First-principles data

Zr3PtSeS7, sheet | r2SCAN meta-GGA (remark: doubtful: the cell and its end members may not have kept one structure) | alloy formation energy referenced to the corresponding Pt4SeS7 and Zr4SeS7 sheets: 79.86 meV per atom